Simulation summary

With MS0, we obtain for Cd2SnSiBi4 (space group I-4) (remark: doubtful: it includes the strain energy of another functional's geometry) a formation energy of 0.2 eV/atom.